monoclinic ordered ZrGe0.5Si0.5 (P2_1/m, No. 11)
functional: r2SCAN
states at the Fermi level per eV per atom of its element (Zr 4d): 0.32
states at the Fermi level per eV per atom of its element (Ge 4s): 0.006
states at the Fermi level per eV per atom of its element (Ge 4p): 0.058
states at the Fermi level per eV per atom of its element (Si 3p): 0.057

Gd2Cl5 (P21/m)
functional: r2SCAN+rVV10
electron mass (along b): 28 m_e